crystal  method  remark  solute segregation energy from the preferred site in bulk silver (negative for binding) [eV]
Te diffusion along the Σ5 (310)[001] symmetric tilt grain boundary in fcc Ag  DFT-PBEsol  the same calculation in r2SCAN missed its lab check  -0.70